Computed values

AlWO2Cl4 (space group #12) / harmonic phonons (r2SCAN+U+rVV10, with PBEsol+U's Born charges) / lowest ω_opt(Γ) (r2SCAN+U, < 0 if imaginary) 108 cm⁻¹ / highest Γ-point phonon frequency without LO-TO splitting (r2SCAN+U) 953 cm⁻¹ / wavenumber of the softest cell-doubling mode from r²SCAN+U (negative when imaginary) 32 cm⁻¹ / frequency of the most unstable phonon mode from r²SCAN+U (negative, or 0 if all modes are stable) 0 cm⁻¹ / maximum phonon frequency (r2SCAN+U) 1033 cm⁻¹ / centroid of the r2SCAN+U phonon DOS 293 cm⁻¹
Al3MoO6 (space group #206) / harmonic phonons (r2SCAN+U, with PBEsol+U's Born charges) / lowest ω_opt(Γ) (r2SCAN+U, < 0 if imaginary) 92 cm⁻¹ / highest Γ-point phonon frequency without LO-TO splitting (r2SCAN+U) 758 cm⁻¹ / wavenumber of the softest cell-doubling mode from r²SCAN+U (negative when imaginary) 31 cm⁻¹ / frequency of the most unstable phonon mode from r²SCAN+U (negative, or 0 if all modes are stable) 0 cm⁻¹ / maximum phonon frequency (r2SCAN+U) 831 cm⁻¹ / centroid of the r2SCAN+U phonon DOS 444 cm⁻¹